Calculated properties

4H-tin(IV) sulfide, two-dimensional structure, 1-layer / PBE+D3(BJ) / mean nearest-neighbour (NN) spacing: 2.584 Å / vertical height h between the lowest and highest atoms: 2.970 Å / a-axis lattice constant: 3.662 Å
tungsten iron boride (W$_{2}$FeB$_{2}$) (Immm, No. 71), (100) slab, 9.5-Å-thick slab / PBE (remark: doubtful) / mean nearest-neighbour (NN) spacing: 2.073 Å / geometric slab thickness excluding atomic radii: 8.289 Å / shortest interatomic distance d$_{min}$: 1.776 Å